RPBE//r²SCAN+rVV10 run on m-HfO2(-111) surface with mixed hydroxylation, 2.3 bridging and 2.3 terminal OH per nm², reaction O-H* + HfI4 → O-HfI3* + HI (first ligand exchange), 1.31 nm² surface cell (remark: r2SCAN+rVV10 missed its lab check on barriers; a higher saddle may lie on the way; a lower path may exist; other bonds change too) finished: activation barrier (from the adsorbed state) = 0.54 eV, overall barrier (largest rise from any state to a later one, desorption included) = 0.54 eV
ωB97M-V//ωB97X-D3(BJ) run on the gas-phase dissociation BH2(OH) → BH2 + OH (remark: not checked against measurements) finished: bond dissociation energy at 0 K = 6.52 eV
r²SCAN run on In-Ga-Zn oxide (amorphous, 5:1:3 metal atomic ratio), O atom (bonded to 1 In, 1 Ga and 2 Zn; 2.97 Å from the defect) at an O vacancy (charge +2; the missing O was bonded to 1 Ga and 2 Zn; nearest metals Zn at 2.4 Å, Ga at 2.5 Å, Zn at 2.7 Å, Zn at 3.0 Å and Zn at 3.4 Å) (remark: such values missed their lab check; a learned potential made the glass; includes a lasting rearrangement of the glass) finished: quadrupole coupling C_Q of ¹⁷O = -1.93 MHz, field-gradient asymmetry η = 0.53
HSE06 ΔSCF on r²SCAN+rVV10 geometries run on hydroxylated α-Al2O3(0001) termination with 15.3 μ-OH/nm², surface Al atom (bonded to 5 O; 1.4 Å below the adsorbate-free surface's top heavy atom) beside intact adsorbed MoF6, surface coverage 0.73 nm⁻² (remark: its lab check passed, but had no case like this; its calibration, in a metal, may not carry over; a bond of the surface opens) finished: core-level Al 2p3/2 binding energy (from the vacuum level of the adsorbate-free surface, calibrated to one measured line) = 77.92 eV